Computed values

crystal	space group	system	method	remark	result	experiment
KAl3GeSb2	Pnnm	temperature: 300	Boltzmann equation in r²SCAN	-	directionally averaged lattice contribution to the thermal conductivity at 300 K (DFT, r2SCAN) 5.42 W/m-K; lowest principal lattice thermal conductivity at 300 K from the phonon Boltzmann equation with r2SCAN force constants 2.61 W/m-K; ratio of largest to smallest principal lattice thermal conductivity at 300 K from the phonon Boltzmann equation at the r²SCAN level 3.27; r2SCAN BTE mode-averaged phonon linewidth normalized by frequency at 300 K 0.77 %; relative coherence contribution to the lattice thermal conductivity at 300 K (BTE, r2SCAN) 2.07 %	-
Mg5In6	C2/m	-	r²SCAN	-	theoretical density 5.11 g/cm^3; energy relative to competing phases 22 meV/atom; cohesive energy 2.19 eV per atom; total density of states (TDOS) at EF 0.38 per eV per atom	-
HfO2	Pc, monoclinic	-	PBE0	-	enthalpy of formation -3.63 eV per atom	HfO2 (phase not stated): formation enthalpy -3.845 eV/atom (298 K)
CsSnSb	P3m1, trigonal	-	r²SCAN	-	enthalpy of formation -0.44 eV per atom	-
Sc3Si5	P-62m	(11-21) surface	r²SCAN	-	specific surface energy 1.11 J/m^2	-
Ag2Pb2Hg2O5	Pnna	temperature: 300	Boltzmann equation in PET-MAD, on a structure that the potential relaxed and DFT didn't	-	average κL at 300 K (MLIP, BTE) 0.90 W/m-K; largest eigenvalue of the κl tensor at 300 K (MLIP + BTE) 1.08 W/m-K; LTC in the most thermally resistive direction at 300 K from the phonon Boltzmann equation with MLIP force constants 0.55 W/m-K; κL,max/κL,min at 300 K (MLIP, BTE) 1.97; direction-averaged LTC in the isotopically pure limit at 300 K (MLP-based phonon BTE) 0.90 W/m-K; mean ratio of phonon linewidth to phonon frequency at 300 K from the Boltzmann equation with MLIP force constants 3.84 %	-
LiY2AlB8 (100) surface	Amm2, orthorhombic	-	r²SCAN	-	specific surface energy 2.22 J/m^2	-
Cs2TlAs7	P212121	-	r²SCAN+rVV10	-	theoretical density 4.89 g/cm^3; energy relative to competing phases 32 meV/atom; cohesive energy 2.84 eV per atom	-
Cu5Si	P-62m	-	r²SCAN	-	intermediate-to-maximum principal plasma frequency ratio 0.83; flat-surface solar absorptance 28 %; luminous transmittance in daylight (10 nm film) 34 %; plasmonic quality factor −ε1/ε2 at 633 nm 1.01; reflectivity at 633 nm 71 %; reflectance difference between polarizations at 633 nm 16 points	-
ThCu2Si2 (103) surface	I4/mmm, tetragonal	-	r²SCAN	-	work function φ 3.78 eV	-
CaTiAu2Sn2	I-42d	temperature: 300	Boltzmann equation in r²SCAN	-	directionally averaged lattice contribution to the thermal conductivity at 300 K (DFT, r2SCAN) 4.73 W/m-K; lowest principal lattice thermal conductivity at 300 K from the phonon Boltzmann equation with r2SCAN force constants 4.69 W/m-K; ratio of largest to smallest principal lattice thermal conductivity at 300 K from the phonon Boltzmann equation at the r²SCAN level 1.02; r2SCAN BTE mode-averaged phonon linewidth normalized by frequency at 300 K 0.90 %; relative coherence contribution to the lattice thermal conductivity at 300 K (BTE, r2SCAN) 3.00 %	-
Ta3SiC	Cmcm, orthorhombic	-	r²SCAN	-	net magnetization 0.00 μ_B/atom	-
Ba3P	P6_3/mcm, hexagonal	-	r²SCAN+rVV10, from the Fermi surface	-	mean free-carrier plasma frequency ωpl 1.63 eV	-
ZnPbP8	Cmcm	-	HSE06	-	calculated smallest direct band-gap energy Eg,dir 0.68 eV	-
Mg5ZnSb4	P3m1, trigonal	temperature: 300, bands: hse06, doping: 19	Boltzmann transport at a constant relaxation time (r²SCAN's bands fitted to HSE06's, with spin-orbit coupling)	-	thermopower at 300 K for 10¹⁹ cm⁻³ hole doping within the constant scattering time approximation 205 uV/K; m*_cond (10¹⁹ holes/cm³, 300 K) 0.40 mₑ; hole Fermi-surface complexity factor (carrier density 10¹⁹ cm⁻³, T = 300 K) 1.3; peak thermoelectric power factor (PF) for holes at 300 K with a constant relaxation time of 10 fs 4.0 μW/(cm K²); p-type PF_max (best axis, 300 K, τ = 10 fs) 5.7 μW/(cm K²); p-type power factor anisotropy at 300 K (best-axis peak over worst-axis value at the same doping) 2.2	-
BaPdS2	Cmcm, orthorhombic	-	r²SCAN+rVV10	-	enthalpy of formation -1.44 eV per atom	-
Hf4TaNbAl2 (011) surface	Amm2, orthorhombic	-	r²SCAN	-	specific surface energy 1.97 J/m^2	-
PbZrS3	Pnma, orthorhombic	-	r²SCAN+rVV10	-	net magnetization 0.00 μ_B/atom	-
Ba2CaMg2As2F4	I4/mmm, tetragonal	-	r²SCAN	-	average volume per atom 20.5 A^3/atom	-
Si7C8P	F-43m, cubic	-	r²SCAN	-	average volume per atom 10.2 A^3/atom	-
chalcopyrite CuBS2	-	carriers: electrons	PBEsol, with the gap widened to HSE06's	-	electronic part of the relative permittivity after widening the bandgap to that of HSE06 7.3; static permittivity εs (HSE06-corrected band gap) 8.5	-
Tl2O	P-3m1, trigonal	-	HSE06 with spin-orbit coupling where it matters	-	conduction-band effective mass 0.21 mₑ	-
GeB2O5	C2, monoclinic	-	HSE06	-	average volume per atom 10.0 A^3/atom	-
KNbWO6	P2	-	r²SCAN+U	-	calculated energy gap 2.62 eV	-
CaZn2Al2	I4/mmm, tetragonal	-	r²SCAN	-	electrical resistivity due to phonon scattering at 300 K in the direction of highest conductivity, calculated with r²SCAN 7.88 uOhm cm; resistivity ratio of the least conductive to the most conductive direction at the r2SCAN level 1.31; Ziman resistivity ρe-ph at T = 77 K (r²SCAN) 1.12 uOhm cm; temperature coefficient of the phonon-limited resistivity at 300 K in r2SCAN 0.377 % per K; Drude relaxation time at 300 K (r2SCAN) 14.1 fs; plasma energy ħω_p (r2SCAN) 6.37 eV	-
RaPo	Fm-3m	temperature: 300, mass of: Ra, mass: 90.0	Boltzmann equation in r²SCAN+rVV10, with Ra's mass set to 90	-	Tr(κph)/3 at T = 300 K from the phonon Boltzmann equation at the r2SCAN level, with one atomic species assigned a different mass 5.18 W/m-K; maximum directional κL at 300 K from the r2SCAN phonon Boltzmann transport equation with one element's mass modified 5.18 W/m-K; lattice thermal conductivity along the least conductive direction at 300 K (BTE, r2SCAN, one element's atomic mass modified) 5.18 W/m-K; lattice thermal conductivity anisotropy κ_max/κ_min at 300 K with one element's mass changed (BTE, r2SCAN) 1.00; isotopically pure average lattice thermal conductivity at 300 K (r2SCAN, BTE, one element's mass changed) 5.18 W/m-K; average phonon linewidth-to-frequency ratio at 300 K from the r2SCAN Boltzmann transport equation with the mass of one element modified 1.30 %	-
V3MoC4	P6_3/mmc, hexagonal	-	r²SCAN	the magnetic order is undecided	net magnetization 0.05 μ_B/atom	-
ZnGa2SiAs4	I-42m, tetragonal	-	r²SCANh	-	calculated energy gap 1.76 eV	-
K2PdC2 (11-20) surface	P-3m1, trigonal	-	r²SCAN	-	specific surface energy 0.40 J/m^2	-
ScZr6NbN8	Fm-3m	-	PBEsol	-	enthalpy of formation -1.88 eV per atom	-
Rb2MnZr3O2F12 (001) surface	Imm2, orthorhombic	-	r²SCAN+U+rVV10	-	specific surface energy 0.45 J/m^2	-
HfPdAu	I4mm, tetragonal	-	G₀W₀@r²SCAN	-	τe at 2 eV (G₀W₀) 10.3 fs; G0W0 electron inelastic scattering length at 2 eV 3.5 nm; G0W0 electron inelastic scattering length at 5 eV 0.8 nm; G0W0 hole lifetime at 2 eV 12.8 fs; inelastic scattering length of holes at 2 eV in the G0W0 approximation 3.1 nm	-